Calculated properties

When a neutral In-on-Sn antisite in SnIn$_2$SrO$_6$ [R3, No. 146] (supercell size: 40 atoms) is calculated with DD-PBE0 (remark: doubtful: the run may have ended in a false, metastable or unconverged electronic or spin state), the calculated widest gap near the Fermi level is 2.621 eV, the calculated gap between filled and empty levels is 0.000 eV and the largest spin moment on one atom is 0.246 μB.
When V$_2$FeBaNa$_2$O$_8$ [P-3m1, No. 164] is calculated with PBEsol+DMFT, the largest lasting moment of a d shell in the paramagnet is 3.757 μB and the largest instantaneous moment of a d shell is 3.800 μB.
We ran AM05 on MoNb$_2$Ta$_3$ [Cmmm, No. 65] and found that its density of states within about 0.4 eV of the Fermi level is 1.168 states/eV per atom.
When the neutral Si vacancy (next to 8 Nb and 2 Si) in Nb$_6$Si$_5$ [C2/c, No. 15] (supercell size: 44 atoms) is calculated with DFT-HSE06, the density of states within about 0.4 eV of the Fermi level is 0.416 states/eV per atom.
When a (001) film of AuBi (about 12 Å thick, with Pd for the outermost Au) is calculated with DFT-PBEsol, the mean distance to the nearest neighbour is 2.771 Å, the height between the outermost atoms is 8.858 Å and the distance from a replaced site to the nearest atom of the rest of the film is 2.759 Å.
When Cu2CdSiSe3Te [Cm] is calculated with DFT-r2SCAN, the volume is 24 Å³ per atom.
When sodium bifluoride(001) surface [Pnnm, No. 58] (slab thickness = 8.6 Å) is calculated with DFT-HSE06, the ionization potential is 9.6 eV.
When the (11-20) surface of CoPtNi2Si5 [P3m1] (3.7 Å film) is calculated with DFT-PBEsol, the work function is 4.7 eV.
We ran PET-OMat-S (machine-learned potential) on Nb-site Ag in indium niobate [P2/c, No. 13] (substituted fraction x = 1/4) and found that its substitution energy is 11.4 eV.
We ran DFT-r2SCAN on ordered AgBr$_{0.75}$I$_{0.25}$ [I-42m, No. 121] and found that its lattice constant a is 6.328 Å and its lattice constant c is 12.63 Å.
As measured, bulk SnPbS2 (Pnma) has an optical gap of 1.05 eV. We ran DFT-HSE06 on SnPbS$_2$(010) surface [C2/m, No. 12] (slab thickness = 16.4 Å) (remark: doubtful: the cells may differ in a second way, such as a distortion that only some of them made, so their differences needn't come from the stated change) and found that its calculated band gap is 1.3 eV.
When the (110) surface of Ca2PdAu [Fm-3m] (12.5 Å film) is calculated with r2SCAN+SOC, the surface energy is 0.8 J/m².